- TiLaSb2 [P4/nmm]: r2SCAN length of lattice vector a 4.305 Å, c lattice constant 11.53 Å, crystallographic density Dx 6.690 g cm⁻³, mean NN distance 3.009 Å, minimum nearest-neighbour distance 2.833 Å
- Al3CoLa3Si2, (10-10)-oriented film, around 12 Å in thickness, indices relative to the ordered structure's axes, outermost La exchanged for Sc: HSE06 computed band gap 0.00 eV
- AlCrMnO4 spinel [Imma], point defect V_Al^{0}, relative to the pure elements, supercell of 28 atoms: PBEsol energy of formation 6.20 eV
- Ga6Al2NP7 [Pm], neutral H interstitial, 32-atom cell: DD-r2SCANH (remark: doubtful: a hybrid seldom loses a moment, so this one has probably kept a false state from its start) computed largest energy gap near the Fermi level 1.196 eV, computed HOMO-LUMO energy gap ΔEHL 0.000 eV, net spin magnetization integrated over the cell 0.000 μ_B, largest atomic spin magnetic moment 0.000 μ_B
- Pd2In3 [P-3m1], Hf substituting for Pd, 1 in 12: mBEEF DOS near EF (about ±0.4 eV) 0.327 states/eV per atom
- Cu2CdGeS3Te [Cm]: PBEsol Voigt–Reuss–Hill shear modulus 26.32 GPa, E_VRH 70.29 GPa, Poisson's ratio (Voigt–Reuss–Hill average) 0.336, polycrystalline longitudinal elastic wave velocity vl 4.507 km/s, S-wave velocity of the polycrystalline material 2.242 km/s
- In4AuNi(101) surface [P4/mmm], film thickness 11.0 Å: HSE12 DOS near EF (about ±0.2 eV) 0.410 states/eV per atom
- wurtzite-stannite SnHgAg2Se4, point defect Bi_Ag, 1/8 substitution: HSE06 computed largest energy gap near the Fermi level 0.841 eV, computed HOMO-LUMO energy gap ΔEHL 0.841 eV